DFT results

When Sr3TeO6 (tristrontium tellurate) (space group P-1, no. 2) is calculated with HSE06, the calculated minimum direct energy gap is 5.22 eV, the calculated energy gap including spin-orbit interaction is 5.23 eV, the volumetric mass density is 5.60 g/cm3 and the energy relative to the most stable decomposition products is -173 meV per atom. We ran HSE06 on LiZnSiO3(OH) (space group P21) and found that its calculated minimum direct energy gap is 6.20 eV. When ErB3C3 (space group P-62m, no. 189) is calculated with r2SCANh (remark: 4f levels left out), the calculated minimum direct energy gap is 1.48 eV and the calculated energy gap including spin-orbit interaction is 0.89 eV. When TcVNiO7 (space group P213, no. 198) is calculated with r2SCAN+U+rVV10, the calculated minimum direct energy gap is 1.93 eV and the calculated energy gap including spin-orbit interaction is 1.92 eV. We ran HSE06 on CaHf4O9 (space group P-1) and found that its calculated minimum direct energy gap is 5.95 eV. We ran HSE06 on SmNiO3 (samarium nickel oxide) (space group R-3, no. 148) (remark: 4f levels left out) and found that its calculated minimum direct energy gap is 1.92 eV. When PtIr6Sb6Te4S6 (space group P1) is calculated with HSE06, the calculated minimum direct energy gap is 1.13 eV and the calculated energy gap including spin-orbit interaction is 0.94 eV. We ran HSE06 on Hf(SeO3)2 (hafnium(IV) selenite) (space group Pa-3, no. 205) and found that its calculated minimum direct energy gap is 6.11 eV. When LaSrPSe (space group P4/mmm, no. 123) is calculated with HSE06, the calculated minimum direct energy gap is 0.68 eV and the calculated energy gap including spin-orbit interaction is 0.61 eV. We ran HSE06 on ordered Mg0.7Zn0.3O (space group P-6m2, no. 187) and found that its calculated minimum direct energy gap is 4.42 eV, its volumetric mass density is 3.93 g/cm3 and its energy relative to the most stable decomposition products is 54 meV per atom. When KHTeO3 (space group P21/c) is calculated with HSE06, the calculated minimum direct energy gap is 4.48 eV and the calculated energy gap including spin-orbit interaction is 3.64 eV. We ran HSE06 on LiAgSiS3 (space group C2221) and found that its calculated minimum direct energy gap is 3.30 eV. When B2AsP (space group P3m1, no. 156) is calculated with HSE06, the calculated minimum direct energy gap is 3.28 eV and the calculated energy gap including spin-orbit interaction is 1.64 eV. We ran r2SCAN+rVV10 on HfCs2I4Br2 (space group C2/m, no. 12) and found that its calculated minimum direct energy gap is 2.49 eV. When WTaCsO5F2 (space group Cm, no. 8) is calculated with HSE06, the calculated minimum direct energy gap is 4.26 eV. When Ti2CaO5 (space group P1, no. 1) is calculated with HSE06, the calculated minimum direct energy gap is 3.32 eV, the volumetric mass density is 4.00 g/cm3 and the energy relative to the most stable decomposition products is 45 meV per atom.